Calculated properties

Within r²SCAN+rVV10, K3Pa3PuSe8 (R-3m) is found to have a theoretical band gap with SOC of 0.00 eV. Within r²SCAN, SrCaPtAg (F-43m) is found to have a theoretical band gap with SOC of 0.00 eV. Within HSE06, pašavaite (Pd3Pb2Te2) is found to have a theoretical band gap with SOC of 0.00 eV. La8GeSb3Te4 (#166) was studied in r²SCAN+rVV10, where its theoretical band gap with SOC equals 0.00 eV. Within HSE06, La5InSe4 (#87) is found to have a theoretical band gap with SOC of 0.00 eV. UTe4Cl6 (#12) was studied in r²SCAN+rVV10, where its theoretical band gap with SOC equals 0.00 eV. Within r²SCAN+rVV10, LiSnI4 (C2/m) is found to have a theoretical band gap with SOC of 0.00 eV. Within r²SCAN, V5WMo6 (#71) is found to have a theoretical band gap with SOC of 0.00 eV. KBa2Os3O12 (#166) was studied in r²SCAN, where its theoretical band gap with SOC equals 0.00 eV. CaAuSb (#160) was studied in HSE06, where its theoretical band gap with SOC equals 0.00 eV. CaSn3O(PO4)3 (#11) was studied in HSE06, where its theoretical band gap with SOC equals 0.00 eV. TiW (#11) was studied in r²SCAN, where its theoretical band gap with SOC equals 0.00 eV. Within r²SCAN+rVV10, Rb2Sn2BiP (#156) is found to have a theoretical band gap with SOC of 0.00 eV. Within HSE06, Fr2Te2Se3 (#12) is found to have a theoretical band gap with SOC of 0.00 eV. Mn2PtAuSb2 (#160) was studied in r²SCAN, where its theoretical band gap with SOC equals 0.00 eV. Within r²SCAN, HfTi6In5 (#71) is found to have a theoretical band gap with SOC of 0.00 eV. HfTa3Nb (#63) was studied in r²SCAN, where its theoretical band gap with SOC equals 0.00 eV. Au4In2AlSn3 (#156) was studied in r²SCAN, where its theoretical band gap with SOC equals 0.00 eV. Within r²SCAN, CaScPt2Ga4 (#38) is found to have a theoretical band gap with SOC of 0.00 eV. TaRhB2 (Pnma) was studied in r²SCAN, where its theoretical band gap with SOC equals 0.00 eV. ThPa3O8 (#166) was studied in r²SCAN, where its theoretical band gap with SOC equals 0.00 eV. Within r²SCAN+rVV10, CoTa2S5 (#63) is found to have a theoretical band gap with SOC of 0.00 eV. Within HSE06, ScZr2TaC4 (P2/m) is found to have a theoretical band gap with SOC of 0.00 eV. ScSn3 (Cmcm) was studied in r²SCAN, where its theoretical band gap with SOC equals 0.00 eV. Within r²SCAN, BaZn3Sn3 (#166) is found to have a theoretical band gap with SOC of 0.00 eV. TiCoIrGe (I-4m2) was studied in r²SCAN, where its theoretical band gap with SOC equals 0.00 eV. Within HSE06, Sn6As2Te3Se (#12) is found to have a theoretical band gap with SOC of 0.00 eV. PtAg8Au2 (#71) was studied in r²SCAN, where its theoretical band gap with SOC equals 0.00 eV. NiAm6Si2S14 (P3) was studied in r²SCAN, where its theoretical band gap with SOC equals 0.00 eV. Within r²SCAN, Cu6AlSn (#187) is found to have a theoretical band gap with SOC of 0.00 eV. Within HSE06, Ca3In2Bi4 (#58) is found to have a theoretical band gap with SOC of 0.00 eV. Within HSE06, MgCuBi (#186) is found to have a theoretical band gap with SOC of 0.00 eV.